Computed values

Task: estimate the r2SCAN result for Hf-site Ta (Ta_{Hf}) in HZO (Pc) (spin magnetic moments of 1 and 2 μB in charge states 0 and -1, respectively) (remark: such energies were too low in their lab check).
Answer: optical ionization energy (vertical) for electron detrapping from charge -1 0.96 eV

Task: estimate the DD-r²SCAN result for a Ca–vacancy defect pair (Ca_{Hf}–V_{O}) in monoclinic hafnium oxide (P2_1/c) (O site with 3 Hf ligands, mean bond length 2.08 Å, net spin moment 1 μB when the charge is +1 and 0 μB when it is 0) (remark: one charge is never the lowest (negative U); the host also self-traps holes; such values missed their lab check).
Answer: E_abs for hole photoemission to the valence band from q = +1 (vertical) 2.52 eV